Computed values

starkeyite (MgSO₄·4H₂O) was studied in r2SCAN+rVV10, where its electron occupation of the 1s subshell per hydrogen atom equals 0.4, its centre of gravity of the occupied H 1s states with respect to the top of the valence band equals -6.60 eV, its electron occupation of the 3p subshell per sulfur atom equals 1.2, its centre of gravity of the occupied S 3p states with respect to the top of the valence band equals -5.75 eV, its electron occupation of the 2p subshell per oxygen atom equals 5.0 and its centre of gravity of the occupied O 2p states with respect to the top of the valence band equals -2.98 eV.
monoclinic BiIrS [P2₁/c] was studied in r²SCAN, where its electron occupation of the 3p subshell per sulfur atom equals 4.4 and its centre of gravity of the occupied S 3p states with respect to the top of the valence band equals -4.77 eV.